{"formula": "Chevrel-phase Mo6YSe8", "case": "relaxed using the r2SCAN functional", "xc": "r²SCAN + spin-orbit coupling", "resistivity–mean free path product for transport along a, constant-λ approximation [×10⁻¹⁶ Ω m²]": 121, "product of bulk resistivity and electron mean free path for current along c, with constant mean free path [×10⁻¹⁶ Ω m²]": 25.4, "ρλ product (constant mean free path, from the direction-averaged conductivity) [×10⁻¹⁶ Ω m²]": 53.6}
{"formula": "gas-phase ligand exchange Ni(acac)2 + BH3 → NiH(acac) + BH2OC(CH3)(CHC(CH3)(O))", "case": "acac: acetylacetonate", "xc": "PBE0-D3(BJ)//ωB97X-D3(BJ)", "remark": "not checked against measurements; a ground state's spin is unsure", "ΔH of reaction at 298 K [kJ mol⁻¹]": -12.9}
{"formula": "gaseous Si(NH2)(OMe)2", "case": "name: amidodimethoxosilicon", "xc": "B2GP-PLYP-D3(BJ)//ωB97X-D3(BJ)", "remark": "not checked against measurements", "vertical ionization energy [eV]": 7.52, "adiabatic ionization potential [eV]": 5.74, "vertical EA [eV]": 0.31, "adiabatic electron affinity Eea [eV]": 1.10, "vertical detachment energy of the anion [eV]": 2.01}
{"formula": "reduced-density amorphous InGaZnO4 (ρ = 4.75 g cm⁻³)", "case": "O atom (neighbours Zn at 1.88 Å (which has 3 O), Zn at 1.94 Å (4 O), In at 2.12 Å (4 O); 2.99 Å from the defect) at an O vacancy (charge +1; the missing O was bonded to 3 In; nearest metals In at 2.2 Å, In at 2.3 Å, In at 3.0 Å, Zn at 3.2 Å and In at 3.7 Å)", "xc": "LAK on r²SCAN geometries", "remark": "a learned potential made the glass; this form is never the stable one in HSE06", "s contribution to the local spin moment in the PAW sphere [electrons]": 0.008, "p component of the local spin magnetization in the PAW sphere [electrons]": 0.040}
{"formula": "B4 AlN with 4.17% cation deficiency and 4.17% nitrogen deficiency in the form of charge-compensating vacancies", "case": "fully relaxed Al46N46 supercell", "xc": "hybrid DFT (HSE06)", "remark": "the same calculation in r2SCAN+rVV10 missed its lab check", "high-frequency dielectric constant perpendicular to the c axis": 4.07, "ion-clamped dielectric constant parallel to c": 4.20}
{"formula": "bare wurtzite ZnO(10-10)", "case": "etch step *OH + *OH → *O + H2O(g) (H2O forming from OH and a neighbouring OH; once the site has reacted with 2 HCl), 1.34 nm² cell", "xc": "transition-state theory on HSE06-D3(BJ)//r²SCAN+rVV10", "remark": "not checked against measurements; the initial surface may have a lower form; the products lie above the transition state", "log10 of the first-order rate constant k (s⁻¹) for crossing the barrier at 25 °C": -18.4, "log10 of the first-order rate constant k (s⁻¹) for crossing the barrier at 250 °C": -4.7, "log10 of the first-order rate constant k (s⁻¹) for crossing the barrier at 600 °C": 2.5}
{"formula": "first transition state in the aqueous cleavage of the Y-O bond of Y(OH)F(H2O)-OY(OH)2(H2O) (a cluster model of Y2O3) by H2O2 (keeping its O-O bond)", "case": "3 further explicit waters, etchant at 1 mol/L, a path on which the metal first binds the new group; at this point: Y-O forms and H transfer", "xc": "B3LYP-D4/C-PCM", "Y–O(leaving group) distance [Å]": 2.257, "magnitude of the imaginary frequency ν‡ [cm-1]": 83, "yttrium–oxygen separation along the forming bond [Å]": 3.088, "angle θ between the incipient bond and the bond to the leaving group (LG) [deg]": 94}
{"formula": "4H-SiC(0001), with one OH on each top Si atom", "case": "ordered monolayer of the aminosilane C22H49NSi (O-H* + R-SiMe2(NMe2) → O-SiMe2R* + HNMe2, R = octadecyl)", "xc": "r²SCAN+rVV10 on rev-vdW-DF2 geometries", "remark": "this kind of calculation missed its lab check; on the hexagonally stacked one of this polytype's two terraces", "energetically most favorable coverage on a per-molecule basis (out of 2.04, 2.44 and 3.05) [molecules/nm²]": 2.04}
{"formula": "monoclinic HfO2", "sg": "P21/c", "case": "C migration by the interstitial mechanism, path: the lowest for long-range travel along one line, charge +4", "xc": "DFT (r2SCAN)", "remark": "not checked against measurements", "migration energy barrier [eV]": 0.66}
{"formula": "a-SiO2 (4.1 OH/nm²)", "case": "reaction MoF6 → MoF5* + F* at a full inhibitor layer of ethanol (bound by EtOH + OH* → C2H5O* + H2O; 3.4 per nm²), less one molecule per cell,, lateral cell area: 1.45 nm²", "xc": "rev-vdW-DF2//r²SCAN+rVV10", "remark": "not checked against measurements; one patch of a glass that a learned potential made; the slab has a lower form", "energy of the transition state with respect to the separated reactants [eV]": 0.67, "reaction barrier from the adsorbed state [eV]": 0.94}
{"formula": "non-crystalline In–Ga–Zn oxide with [In]:[Ga]:[Zn] = 3:1:1", "case": "O atom (bonded to 2 In and 1 Ga; 2.62 Å from the defect) at an O vacancy (charge +2; the missing O was bonded to 1 In and 2 Ga; nearest metals Ga at 2.0 Å, In at 2.1 Å, Ga at 2.3 Å, Zn at 2.7 Å and In at 3.4 Å)", "xc": "LAK on r²SCAN geometries", "remark": "such values missed their lab check; a learned potential made the glass", "¹⁷O C_Q [MHz]": 3.84}
{"formula": "zinc-blende InP", "sg": "F-43m", "case": "interstitial P, charge 0, spin 1/2, about Cs symmetry, nucleus: P with 4 In at 2.53 to 2.56 Å, 4.93 Å from the atom with the most spin, mean of 2 alike", "xc": "hybrid DFT (HSE06)", "remark": "the isotropic part lacks core polarization", "eigenvalue of A(³¹P) closest to zero [MHz]": 55.4, "middle principal phosphorus-31 HFC value by magnitude [MHz]": 55.7, "³¹P principal hyperfine coupling constant (largest in magnitude) [MHz]": 83.2}
{"formula": "gas-phase reaction TaCl(NH2)4 → TaCl(NH2)3 + NH2", "xc": "a collision-limit estimate on CCSD(T)//PBE0-D3(BJ)", "remark": "not checked against measurements", "log10(k∞,max/s⁻¹) at 200 °C": -21.0, "log10(k∞,max/s⁻¹) at 300 °C": -14.0, "log10(k∞,max/s⁻¹) at 400 °C": -9.1}
{"formula": "the aqueous conversion of [Cu(C2H8N2)(OH)(H2O)2]⁺ (square pyramidal, doublet, ligand bound by 2 amine N) to [Cu(C2H8N2)(OH)(H2O)]⁺ (square planar, doublet, ligand bound by 2 amine N)", "case": "balanced by liquid water; ligand, in any protonation state: ethylenediamine", "xc": "ωB97M-V/SMD//B3LYP-D4 with 12 explicit outer waters and a learned potential's vibrations", "remark": "not checked against measurements; unsure by about 10 kJ/mol", "standard Gibbs free energy change at 25 °C [kJ mol⁻¹]": 5.0}
{"formula": "a-TiSi", "case": "melt-quenched, static structure", "xc": "LDA + Kubo-Greenwood on PBEsol geometries", "remark": "the same calculation in r2SCAN missed its lab check on glasses; a learned potential made the glass", "zero-temperature resistivity [μΩ·cm]": 197}
{"formula": "thermal ALD of Rh films on a Rh(111) substrate by alternating pulses of (EtCp)Rh(CHD) and H2", "case": "doses: 10 Pa for 2 s then 100 Pa for 10 s, with 5 s purges, chd: 1,3-cyclohexadiene", "xc": "a mean-field microkinetic model on optB88-vdW//rev-vdW-DF2 (worse than guessing on published processes)", "remark": "this model missed its lab check; the model has no sink for the precursor's carbon, so any that stays limits growth; self-limited growth", "net Rh growth per cycle at 300 °C [atoms/nm²]": 2.0, "net Rh growth per cycle at 400 °C [atoms/nm²]": 1.5}